First-principles data

Within HISS, RaGaAs [#156] is found to have a theoretical E<sub>g</sub> of 0.69 eV.
Within r2SCAN+rVV10, Bi<sub>Co</sub> in B2 TiCo [#221] (1/16 substitution) (remark: doubtful: it includes the strain energy of another functional's geometry) is found to have a substitution energy of 2.28 eV.
Mg<sub>Bi</sub> in Bi<sub>2</sub>O<sub>2</sub>Te [#139] (x_Mg = 25%) was studied in PBEsol, where its electronic density of states near the Fermi level (within about 0.4 eV) equals 0.230 states/eV per atom.
Mn<sub>Ti</sub> in Ti<sub>2</sub>Co<sub>3</sub>Si [#194] (1/12 substitution) was studied in r2SCAN, where its substitution energy equals 0.68 eV.
Within r2SCAN, the (010) surface of Sr3Mg2Au3Sn [Amm2] (6.7 Å film) is found to have a surface energy of 0.81 J m⁻².
W<sub>Mo</sub> (next to 4 S and 2 Se) in Mo<sub>3</sub>VS<sub>4</sub>Se<sub>4</sub> [#44] (1/6 substitution) was studied in r2SCAN (remark: doubtful: it includes the strain energy of another functional's geometry), where its substitution energy equals 0.26 eV.
Neutral Pd<sub>Y</sub> in YPd<sub>4</sub>Al<sub>3</sub> [#166] (32-atom supercell) was studied in HSE06, where its electronic density of states near the Fermi level (within about 0.4 eV) equals 0.306 states/eV per atom.
Bi<sub>2</sub>Sb<sub>4</sub>S<sub>4</sub>Te<sub>5</sub> [#8] was studied in r2SCAN+rVV10, where its cell volume per atom equals 30.0 Å³ per atom.